We ran r²SCAN, of the electrons alone, at long wavelengths on KNaSiF6 (P312) and found that its RI is 1.313 and its double refraction is 0.006. We ran r²SCAN, of the electrons alone, at long wavelengths on BaBC3N3(CN) (C2/m) and found that its RI is 1.613 and its double refraction is 0.028. When Na4Al3Si3O12Cl (P6_3) is calculated with r²SCAN, of the electrons alone, at long wavelengths, the RI is 1.441 and the double refraction is 0.028. Experimentally, Na4Al3Si3O12Cl (sodalite, P-43n) has a refractive index of 1.48 (at 589 nm). We ran r²SCAN, of the electrons alone, at long wavelengths on Tl4CaF6 (R-3) and found that its RI is 1.767 and its double refraction is 0.014. We ran r²SCAN, of the electrons alone, at long wavelengths on Ag2PbSnTe3 (Pnma) and found that its RI is 4.601 and its double refraction is 0.902. We ran r²SCAN, of the electrons alone, at long wavelengths on Na2O2 (P-62m) and found that its RI is 1.537 and its double refraction is 0.162. We ran r²SCAN, of the electrons alone on KAgBr2 (P4/mmm) and found that its RI is 1.922 and its double refraction is 0.011. We ran r²SCAN, of the electrons alone, at long wavelengths on MgIn2Se4 (P-1) and found that its RI is 2.451 and its double refraction is 0.124. When Na2Sr2Ti4VSi2O16(PO4) (C2) is calculated with r²SCAN, of the electrons alone, at long wavelengths, the RI is 2.038 and the double refraction is 0.245. When KV3O6(SeO3)(TeO3) (P6_3) is calculated with r²SCAN, of the electrons alone, at long wavelengths, the RI is 2.096 and the double refraction is 0.231. When Li3Ba2F7 (P-421m) is calculated with r²SCAN, of the electrons alone, at long wavelengths, the RI is 1.449 and the double refraction is 0.029. We ran r²SCAN, of the electrons alone, at long wavelengths on Ra2PdZrO6 (R3m) and found that its RI is 2.256 and its double refraction is 0.210. When cristobalite-type GeO2 (P4_12_12) is calculated with r²SCAN, of the electrons alone, at long wavelengths, the RI is 1.667 and the double refraction is 0.005. In experiments on GeO2 (amorphous), the refractive index is 1.607 (at 589 nm). In experiments on GeO2 (hexagonal, P3121), the size of the birefringence is 0.04. We ran r²SCAN, of the electrons alone, at long wavelengths on ordered Ge0.25Si0.75O2 (C2) and found that its RI is 1.527 and its double refraction is 0.007. When Ag3(SeO4)Cl (P-43m) is calculated with r²SCAN, of the electrons alone, at long wavelengths, the RI is 2.018 and the double refraction is 0.000. When wakefieldite (YVO4) is calculated with r²SCAN, of the electrons alone, at long wavelengths, the RI is 1.990 and the double refraction is 0.189. Experimentally, it has a refractive index of 2.1 (tetragonal, single crystal, average index) and a size of the birefringence of 0.23 (tetragonal, single crystal, at 589 nm). When NaVMoO6 (P3) is calculated with r²SCAN, of the electrons alone, at long wavelengths, the RI is 2.082 and the double refraction is 0.641. When Ba3W2O9 (R-3c) is calculated with r²SCAN, of the electrons alone, at long wavelengths, the RI is 1.977 and the double refraction is 0.027. We ran r²SCAN, of the electrons alone, at long wavelengths on ZrGe2O6 (C2) and found that its RI is 1.703 and its double refraction is 0.065. We ran r²SCAN, of the electrons alone, at long wavelengths on ZnPtS2 (P4_2/mmc) and found that its RI is 2.881 and its double refraction is 0.101. When HoCuSnCl6 (R3) is calculated with r²SCAN, of the electrons alone, at long wavelengths, the RI is 1.922 and the double refraction is 0.051. When ErPO4 (I4_1/amd) is calculated with r²SCAN, of the electrons alone, at long wavelengths, the RI is 1.766 and the double refraction is 0.095. As measured, it has a refractive index of 1.676 (at 589 nm, in the basal plane). When BaZnF4 (Cmc2_1) is calculated with r²SCAN, of the electrons alone, at long wavelengths, the RI is 1.552 and the double refraction is 0.031. In the lab, BaZnF4 (Cmc21) shows a refractive index of 1.514 (at 1060 nm, greatest principal value). We ran r²SCAN, of the electrons alone, at long wavelengths on Ca(N3)2 (Ccce) and found that its RI is 1.700 and its double refraction is 0.461. When Y2O2(SO4) (C2/c) is calculated with r²SCAN, of the electrons alone, at long wavelengths, the RI is 1.873 and the double refraction is 0.082. When ThSe2 (Pnma) is calculated with r²SCAN, of the electrons alone, at long wavelengths, the RI is 3.129 and the double refraction is 0.021. We ran r²SCAN, of the electrons alone, at long wavelengths on BaSrNp2N6 (I222) and found that its RI is 3.446 and its double refraction is 0.948. We ran r²SCAN, of the electrons alone, at long wavelengths on Bi2SeS2 (P-3m1) and found that its RI is 3.366 and its double refraction is 1.165. We ran r²SCAN, of the electrons alone, at long wavelengths on alpha-BiB3O6 (C2) and found that its RI is 1.819 and its double refraction is 0.166. When BiB3O6 (C2) is measured, the refractive index is 1.8111 (at 589 nm, middle principal value). We ran r²SCAN, of the electrons alone, at long wavelengths on RbBO2 (Fd-3m) and found that its RI is 1.786 and its double refraction is 0.000. When orthorhombic CaZrO3 (Pnma) is calculated with PBEsol, of the electrons alone, at long wavelengths, the RI is 2.163 and the double refraction is 0.024. Experimentally, it has a refractive index of 2.06 (orthorhombic perovskite, at 589 nm, greatest principal value). We ran r²SCAN, of the electrons alone, at long wavelengths on TaO(PO4) (P4_1) and found that its RI is 1.892 and its double refraction is 0.178.